Computed values

Calculations on the F$_{\mathrm{i}}$-O$_{\mathrm{i}}$ associate in zinc-blende SiGe (an ordered alloy, charge 0, spin 1/2, about Cs symmetry, nucleus: Ge with 3 Si at 2.38 to 2.40 Å and 1 O at 2.61 Å, with the most spin) with DFT-HSE06 (remark: this charge is never the stable one; sensitive to the k-mesh) yield a ∫(ρ↑ − ρ↓) dV over the atom's Voronoi cell of 0.376 electrons, an integrated s spin density inside the atomic PAW sphere of 0.025 electrons, an integrated p spin density inside the atomic PAW sphere of 0.194 electrons and a d-projected spin magnetization within the atom's PAW sphere of 0.002 electrons.
With PBEsol on HSE06 geometries, we obtain for the La$_{\mathrm{Al}}$-O$_{\mathrm{i}}$ associate in α-alumina (space group R$\bar{3}$c) (charge -1, spin 1/2, about C1 symmetry, nucleus: Al with 6 O at 1.80 to 2.05 Å, 2.41 Å from the atom with the most spin) (remark: this charge is never the stable one; the isotropic part lacks core polarization) a ²⁷Al Fermi contact coupling A$_{iso}$ of -10.5 MHz and an axial part b of the aluminum-27 hyperfine interaction (A∥ = A$_{iso}$ + 2b) of 1.06 MHz.
Calculations on an H at an O vacancy site in amorphous In Al oxide with In and Al in the atomic ratio 2:1 (mean over sites) with HSE06 + transition-state theory with r²SCAN prefactors (remark: a learned potential made the glass; not checked against measurements) yield a log10 rate constant (s⁻¹) at 100 °C for transfer of H from metal to oxygen forming OH, lowest-barrier path, charge state +1 of -0.3, a log10 rate constant (s⁻¹) at 250 °C for transfer of H from metal to oxygen forming OH, lowest-barrier path, charge state +1 of 3.5 and a log10 rate constant (s⁻¹) at 400 °C for transfer of H from metal to oxygen forming OH, lowest-barrier path, charge state +1 of 5.7.
With rev-vdW-DF2 on r²SCAN+rVV10 geometries, we obtain for the reaction B-O + HCl → B-Cl + H-O of one molecule with one B-O bond in Si$_{30}$B$_8$O$_{72}$ glass (a borosilicate with cation ratio B:Si = 4:15) (at one 1.37 Å bond picked for a low product, with the attacked B bonded to 3 O, and the leaving O to 2 B at an angle of 130° to the bond) (remark: the same calculation in r2SCAN+rVV10 missed its lab check on reaction energies; the glass is a bond-switching model) a reaction energy relative to the gas-phase molecule and the pristine glass (negative = exothermic) of -0.43 eV.
Calculations on the Ge$_{\mathrm{Al}}$-Ti$_{\mathrm{Al}}$ associate in wurtzite aluminum nitride (space group P6$_3$mc) (charge +1, spin 1/2, about Cs symmetry, nucleus: Ti with 4 N at 1.95 to 2.11 Å, part of the defect and with the most spin) with DD-PBE0 on HSE06 geometries (remark: transition-metal guests' couplings missed their lab check; the orbital term is left out, and may be large) yield an axial component of the ⁴⁷Ti hyperfine tensor, (A∥ − a$_{iso}$)/2 of 15.5 MHz.
Calculations on the reaction Rh(C2H4)(acac)* → Rh(acac)* + C2H4* on Rh(100) (acac: acetylacetonate) with harmonic transition-state theory on RPBE//rev-vdW-DF2 yield a 200 °C forward rate constant, log10(k/s⁻¹) of 5.1, a 300 °C forward rate constant, log10(k/s⁻¹) of 6.4, a 400 °C forward rate constant, log10(k/s⁻¹) of 7.3 and a log10 of the reverse rate coefficient in s⁻¹ per surface site at 300 °C, for unit coverages of the reacting species of 9.0.
Calculations on an O atom (neighbours Ga at 2.00 Å (which has 6 O), Ga at 2.01 Å (5 O), In at 2.09 Å (4 O), In at 2.36 Å (6 O)) in a-In-Ga-O (cation ratio In:Ga = 1:1) (defect-free, quenched sample 6, 1 eV broadening, energy scale calibrated to ZnO's measured peak) with r²SCAN with half a core hole (remark: not checked against measurements; a learned potential made the glass) yield a σ$_{peak}$ (O K-edge absorption, 1st of 3 peaks) of 0.92 Mb, a σ$_{peak}$ (O K-edge, 2nd of 3 peaks) of 1.34 Mb and a σ$_{peak}$ (O K-edge XAS, peak 3 of 3) of 0.67 Mb.
Calculations on Ni$_{\mathrm{Si}}$ in 3C-silicon carbide (space group F$\bar{4}$3m) (3C polytype, charge +1, spin 1/2, about C3v symmetry, nucleus: C with 3 Si at 1.88 Å and 1 Ni at 1.93 Å, 1.93 Å from the atom with the most spin) with PBEsol on HSE06 geometries yield a ¹³C Fermi contact term a of 38.8 MHz, a ¹³C anisotropic hyperfine parameter b (A∥ = a + 2b) of 23.1 MHz and a ∫(ρ↑ − ρ↓) dV over the atom's Voronoi cell of 0.238 electrons.
With ωB97X-D3(BJ), we obtain for the reactant complex of the gas-phase protolysis YCl3 + CH3CH(CH3)OH → Y(CH3CH(CH3)O)Cl2 + HCl (singlet) an interatomic distance R(Y-Cl) for the bond cleaved during the reaction of 2.46 Å, an Y–Cl Mayer BO (bond cleaved in the reaction) of 0.94, an interatomic distance R(H-O) for the bond cleaved during the reaction of 0.97 Å, a H–O Mayer BO (bond cleaved in the reaction) of 0.94, a d(Y–O) for the bond formed by the reaction of 2.29 Å and an Y-O MBO (bond formed on reaction) of 0.33.
Calculations on the reaction Si2H6(g) → SiH3* + SiH3* (dissociative adsorption; SiH3 goes to the In atom and SiH3 to the As atom) at two bonded surface atoms (bare In and bare As) on clean (110) face of InAs (1.57 nm² cell) with r²SCAN+rVV10 (remark: this method missed its lab check on barriers) yield a ΔE‡ (from the adsorbed state) of 1.47 eV, a ΔE$_{TS}$ with reactants at infinite separation as reference of 0.89 eV, a reverse activation energy of 1.80 eV and an overall barrier height, largest energy difference between any state and a later, higher one of 1.47 eV.
Calculations on an F atom (in F3S; bonded to S; F-S 1.70 Å) of reacted SF4 (split into F3S (on O) and F (on Hf)) on hydroxylated monoclinic HfO2(-111), with 2.3 terminal OH and 2.3 bridging OH per nm² (coverage 0.76 per nm²) with PBEsol ΔSCF on r²SCAN+rVV10 geometries (remark: not checked against measurements; other products may be lower) yield a ΔBE F 1s vs. gaseous SF$_4$ reference averaged over 4 F atoms bonded to S of -3.95 eV.
Calculations on Al(N(CH3)2)2(dmap) adsorbed on Al-terminated NiAl(100) (dmap: 1-dimethylamino-2-propoxide) with detailed balance with unit sticking on optB88-vdW//rev-vdW-DF2 (remark: the same calculation in rev-vdW-DF2 missed its lab check on binding energies) yield a log10 of the rate constant for desorption in s⁻¹ at 200 °C of -15.6, a log10 of the rate constant for desorption in s⁻¹ at 300 °C of -9.3 and a log10 of the rate constant for desorption in s⁻¹ at 400 °C of -4.9.
With transition-state theory on rev-vdW-DF2//r²SCAN+rVV10, we obtain for the etch step (*Ge)2(*GeF)GeF + MeOH(g) → (*Ge)2(*GeF)Ge(OCH3) + HF(g) (MeOH replacing F) on Ge(100)(2×1) with two F atoms per dimer (one on each Ge) (1.28 nm² cell) (remark: r2SCAN+rVV10 missed its lab check on barriers; the products lie above the transition state) a log base 10 of the number of barrier crossings per second per open site from the gas at 250 °C and 1 Torr of 4.7, a log base 10 of the number of barrier crossings per second per open site from the gas at 600 °C and 1 Torr of 3.5, a log₁₀[k(25 °C)/s⁻¹] for reaction from the adsorbed complex of 7.7, a log₁₀[k(250 °C)/s⁻¹] for reaction from the adsorbed complex of 9.6 and a log₁₀[k(600 °C)/s⁻¹] for reaction from the adsorbed complex of 10.5.
Calculations on a Cl atom (in Cl3Ti; bonded to Ti, and to Ir of the surface; one of 2 alike) of the adsorbed product of the step TiCl4 → TiCl3* + Cl* on clean (111) surface of iridium (coverage 0.98 per nm²) with r²SCAN on r²SCAN+rVV10 geometries (remark: the product may have lower forms) yield a Cl Bader charge (ground state) of -0.49 e, a net Bader charge of the core-ionized chlorine atom, core-hole charge included of -0.01 e and a gain in QTAIM electron population of the adsorbate due to the core hole (exaggerates the charge transfer) of 0.66.
Calculations on an O atom (bonded to C) of intact adsorbed CoCp(CO)2 on pristine anatase TiO$_2$(101) (coverage 0.86 per nm²) with r²SCAN ΔSCF on r²SCAN+rVV10 geometries (remark: not checked against measurements) yield a core-level O 1s binding-energy shift (relative to O bonded to C in gaseous CoCp(CO)2) of -0.13 eV, an initial-state part of the O 1s shift (relative to O bonded to C in gaseous CoCp(CO)2) of 0.83 eV and a final-state (screening) part of the O 1s shift (relative to O bonded to C in gaseous CoCp(CO)2) of -0.96 eV.
With LAK on r²SCAN geometries, we obtain for a Ga atom (bonded to 4 O; 3.93 Å from the defect) at an O vacancy holding one H (charge +1; as H on metal; the missing O was bonded to 3 Ga; nearest metals Ga at 1.6 Å, Ga at 2.8 Å, Ga at 3.0 Å, Ga at 3.1 Å and Ga at 3.3 Å) in amorphous Ga2O3 (remark: such values missed their lab check; a learned potential made the glass) a NQCC C_Q for Ga-71 of 15.4 MHz.
With HSE06 on r²SCAN+rVV10 geometries, we obtain for the polar Pca2₁ phase of HfO$_2$ with 6.25 cat.% Ti (clamped to the polar phase's (001) plane at +1% biaxial strain, in its own lowest orientation, one quasi-random Hf30Ti2O64 cell) (remark: not checked against measurements) a ΔE vs. polar Pca21 film of -2.2 meV per formula unit.
Calculations on an O atom (of a hydroxyl; neighbours Ga at 1.94 Å (which has 4 O), Zn at 2.04 Å (4 O); H at 0.970 Å; 0.97 Å from the defect) at interstitial H (charge +1; as a hydroxyl; nearest metals Ga at 2.5 Å, Zn at 2.5 Å, In at 3.0 Å, Ga at 3.4 Å and In at 3.4 Å) in non-crystalline In–Ga–Zn oxide with [In]:[Ga]:[Zn] = 1:4:1 with LAK with a full core hole on r²SCAN geometries (remark: such values missed their lab check; a learned potential made the glass) yield an oxygen K-edge absorption threshold shift ΔE relative to the same atom in the absence of the defect of 2.01 eV and an O K-edge absorption centroid shift relative to the same atom without the defect of 0.91 eV.
With rev-vdW-DF2//r²SCAN+rVV10, we obtain for the reaction AlCl* + 2 F* → Al vacancy + AlF2Cl(g) at a top Al atom (originally bonded to 6 F) on 6-fold site of α-AlF$_3$(01$\bar{1}$2) (1.92 nm² cell) (remark: not checked against measurements) an energy cost of releasing the etch product from the surface into the gas phase of 4.70 eV.
With RPBE on r²SCAN geometries, we obtain for the recoil ejection of Br from the surface of pristine Si(100) in the p(2×2) buckled-dimer reconstruction after an uptake of 8.5 Br atoms nm⁻² (kick along the outward normal to the Br atom, which has 1 Br-Si bond to the surface and is outermost, 1.18 nm² cell at 0 K) (remark: the same calculation in r2SCAN missed its lab check on differences between elements' cohesive energies) a neutral Br removal energy at frozen geometry of 3.14 eV.
Calculations on HNMe2 adsorbed on bare monoclinic WO3(001) (coverage 0.92 per nm², intact) with r²SCAN+rVV10 yield an adsorbate net charge from Bader analysis of 0.15 e and a vacuum-level change caused by the adsorbate of -0.74 eV.
Calculations on the band of the rock of CH3 bonded to three Ru (the lower in wavenumber of 2 such; one mode per cell) at the reacting site after the step InMe3 → InMe2* + Me* on bare Ru(0001) (1.0 nm² cell) with r²SCAN+rVV10 (remark: such values missed their lab check in r2SCAN+rVV10; the product may have lower forms) yield a harm. freq. of 431 cm-1 and a harmonic wavenumber after deuteration (H → D) of 325 cm-1.
With HSE06 on r²SCAN+rVV10 cells, we obtain for the amorphous phase of Si$_2$N$_2$O (remark: a learned potential made the glass) a calculated band gap measured between the tail-state edges of 4.68 eV.
Calculations on SiH$_2$Br$_2$* → SiH$_2$Br* + Br* on the Si-terminated Mo$_5$Si$_3$(110) surface with optB88-vdW//rev-vdW-DF2 (remark: not checked against measurements) yield an energy change of the surface reaction, each species adsorbed on its own of -1.17 eV.
Calculations on In$_{\mathrm{La}}$ in hexagonal lanthanum oxide with DFT-HSE06 (remark: this charge state isn't settled) yield a r$_{min}$(In–O), charge state q = +3 of 2.18 Å and an off-center distance of the In dopant, charge state +3 of 0.52 Å.
Calculations on the reaction C2H5* + H* → C2H6(g) (recombinative desorption) at two bonded surface atoms (Ga-C2H5 and As-H) on otherwise clean GaAs(110) surface (1.35 nm² cell) with r²SCAN+rVV10 (remark: this method missed its lab check on barriers; a higher saddle may lie on the way) yield an activation energy barrier (E$_a$) of 1.47 eV and an E$_a$,rev (from adsorbed products) of 1.86 eV.
With TASK on r²SCAN geometries, we obtain for GaAs:Hf (F-43m, N_Hf = 3.4×10²⁰ cm⁻³, 1.56% of Ga sites) (periodic array of neutral dopants, at the undoped r2SCAN lattice, no spin-orbit coupling) (remark: not checked against measurements) a conduction band velocity renormalization v/v$_{undoped}$ at the nominal Fermi level for one electron per dopant (corrected for Brillouin-zone folding) of 0.95, a Bloch character of the unfolded conduction band at the filling level for one electron per dopant atom of 94 %, a Hf character of the CB (at E$_F$ for 1 e⁻ per dopant) of 3.0 % and a conduction-band character from the original atom on the dopant site before substitution, at the one-electron-per-dopant Fermi level of 1.0 %.
Calculations on the gas-phase abstraction reaction of F atoms with Ta(CH$_3$O)$_5$ to give Ta(CH$_3$O)$_4$(HCHO) and HF with PBE0-D3(BJ)//ωB97X-D3(BJ) (remark: the same calculation in ωB97M-V missed its lab check on activation energies; the saddle lies below the separated products) yield an activation enthalpy at 298 K relative to the separated reactants on the doublet surface of -196.4 kJ/mol.
With DFT-r2SCAN, we obtain for Au on Ga's site in Ga3AlP4 (space group P-43m) (an ordered alloy) a r$_{min}$(Au–P), charge state q = -1 of 2.41 Å, an off-center distance of the Au dopant, charge state -1 of 0.02 Å, a r$_{min}$(Au–P), charge state q = -2 of 2.41 Å and an off-center distance of the Au dopant, charge state -2 of 0.02 Å.
With r²SCAN-D4//ωB97X-D3(BJ), we obtain for the gas-phase ion-pair formation e⁻ + ZrF2(NMe2)2 → ZrF2(NMe2)⁻ + NMe2⁺ (rearranged) + e⁻ (remark: not checked against measurements) a reaction threshold energy from thermochemistry at 0 K of 9.08 eV.
With harmonic transition-state theory on optB88-vdW//rev-vdW-DF2, we obtain for Me-amd loss from adsorbed Al(Me-amd)(CH$_3$)$_2$ on Al-terminated Ni$_2$Al$_3$(10$\bar{1}$1), giving adsorbed Al(CH$_3$)$_2$ and adsorbed Me-amd (Me-amd: N,N'-dimethylacetamidinate) (remark: the same calculation in rev-vdW-DF2 missed its lab check on barriers) a 200 °C forward rate constant, log10(k/s⁻¹) of 6.8, a 300 °C forward rate constant, log10(k/s⁻¹) of 8.0, a 400 °C forward rate constant, log10(k/s⁻¹) of 8.9, a log10 of the reverse rate coefficient in s⁻¹ per surface site at 300 °C, for unit coverages of the reacting species of 7.2 and a log10 of the reactive sticking probability at 300 °C of 0.0.
Calculations on a Hf atom (in C2H7Cl2HfN2; bonded to 2 N and 2 Cl, and to 2 O of the surface) of the adsorbed product of the step O-HfCl3* + Me2NNH2 → O-HfCl2(NHNMe2)* + HCl (earlier: HfCl4 binds at O-H and loses Cl as HCl) on hydroxylated α-cristobalite SiO$_2$(101) (single silanols, 4.9 OH/nm²) (coverage 0.61 per nm²) with r²SCAN ΔSCF on r²SCAN+rVV10 geometries (remark: its lab check passed, but had no case like this; its calibration, in a metal, may not carry over; the product may have lower forms; less sure for a transition metal in a compound) yield a Hf 4f7/2 BE (vs. E$_{vac}$ of the adsorbate-free surface, one-point calibration to experiment) of 22.34 eV.